rhombohedral LaGdO2 in No. 166; DFT-r2SCAN; maximum on-site magnetic moment: 6.86 μB; μ_0M_s: 0.00 T; absolute spin polarisation at the Fermi level: 0.00 %; ferromagnetic stabilization energy relative to the lowest competing magnetic order: -8 meV per magnetic atom
monoclinic HfSe2S in No. 11; DFT-r2SCAN; average volume per atom: 23 Å^3/atom
cubic TiV2O7 in No. 205; r2SCAN+U; bulk modulus B: 68 GPa
hexagonal Fe3GaSn2(10-11) slab in No. 191; DFT-r2SCAN; surface formation energy: 1.3 J m⁻²
rhombohedral elemental selenium in No. 148; r2SCAN+rVV10; shear modulus: 10 GPa; E: 25 GPa [experiment: Se (amorphous): Young's modulus 10 GPa; Se (gray, P3121): shear modulus 6.46 GPa]
orthorhombic CdGaSbS in No. 31; r2SCAN+rVV10; average volume per atom: 27 Å^3/atom
Ca3Si2P4 in P21/c; DFT-r2SCAN; average volume per atom: 22 Å^3/atom
Ti2Si in I4/mcm, (201) surface; DFT-r2SCAN; surface formation energy: 2.5 J m⁻²
hexagonal Y3AlN2 in No. 194; DFT-r2SCAN; shear modulus: 73.3 GPa; E: 180 GPa
hexagonal Ti2Mn3Si(10-10) slab in No. 194; DFT-r2SCAN; surface formation energy: 2.3 J m⁻²
orthorhombic Mn3Ni5 in No. 65; DFT-r2SCAN; shear modulus: 95 GPa; E: 241 GPa
monoclinic Rb2Mg2S3 in No. 12; r2SCAN+rVV10; bulk modulus B: 31 GPa
hexagonal Ti6Bi2P in No. 189; DFT-r2SCAN; bulk modulus B: 116 GPa
orthorhombic CrCoIr2 in No. 59; DFT-PBEsol; theoretical density: 16.71 g/cc; E_compound − E_competing phases: -18 meV/atom; N(E_F): 0.89 per eV per atom
Sc2In in P63/mmc; DFT-r2SCAN (remark: the magnetic order is undecided); total magnetic moment per atom: 0.3 μ_B/atom
monoclinic Na2B2Se7 in No. 15; DFT-r2SCAN; bulk modulus B: 21 GPa
rhombohedral BaRh12Si6 in No. 166; DFT-r2SCAN; enthalpy of formation: -0.8 eV atom⁻¹
rhombohedral MnCo2Ga4(01-18) slab in No. 166; DFT-r2SCAN; surface formation energy: 1.5 J m⁻²
triclinic Nb4VO12 in No. 1; r2SCAN+U; theoretical density: 4.75 g/cc; E_compound − E_competing phases: 49 meV/atom
tetragonal Cr5SiB2 in No. 140; DFT-r2SCAN; theoretical density: 6.15 g/cc; E_compound − E_competing phases: 27 meV/atom; cohesive energy (E_coh): 4.58 eV atom⁻¹; N(E_F): 0.34 per eV per atom
rhombohedral MgTi4Co5(11-20) slab in No. 166; DFT-r2SCAN; surface formation energy: 2.3 J m⁻²
TiGeO4 in Cmmm; DFT-r2SCAN; shear modulus: 133.6 GPa; E: 338 GPa
cubic Cs2Pb2O3 in No. 199; GW (G0W0 from HSE06); calculated band-gap energy: 3.4 eV
monoclinic Mg2Ge2AsP3 in No. 5; DFT-r2SCAN; shear modulus: 34 GPa; E: 87 GPa
trigonal Hf2Zr2O in No. 147; DFT-r2SCAN; bulk modulus B: 137 GPa
orthorhombic Mo3CoB3(130) slab in No. 63, ISPIN = 1; DFT-r2SCAN; surface formation energy: 3.1 J m⁻²
perovskite gadolinium orthogallate; DFT-HSE06; total magnetic moment per atom: 0.0 μ_B/atom
hexagonal Nb3AlC2 in No. 194, j: 0.0, double counting: fixed, bands: r2scan, kelvin: 600; r2SCAN+DMFT at 600 K with J = 0 eV and a fixed double counting; magnetic-ion contribution to the states at the poorer edge of the DMFT gap (0 if there is no gap or a wide band sets it): 0.00 %
orthorhombic MnFe6Co5 in No. 65; DFT-r2SCAN; bulk modulus B: 180 GPa
K2Ni3F8 in C2/m; r2SCAN+U; calculated smallest valence-to-conduction band separation at the same k-point: 4.92 eV
SrIr2GaSi in I4mm; DFT-r2SCAN; shear modulus: 73 GPa; E: 178 GPa
cubic V6IrSi in No. 200, u: 6.9, j: 0.88, double counting: fixed, bands: r2scan, kelvin: 600; r2SCAN+DMFT at 600 K with U = 6.9 eV, J = 0.88 eV and a fixed double counting, paramagnetic; band gap of the paramagnetic state from DMFT: 0.0 eV; DMFT quasiparticle mass enhancement m*/m_b: 1.40; γ_DMFT per f.u.: 25.9 mJ/(mol K²); largest persistent on-site moment along one axis in the paramagnetic DMFT solution: 0.28 μB; largest unscreened (instantaneous) local moment along one axis within DMFT: 2.02 μB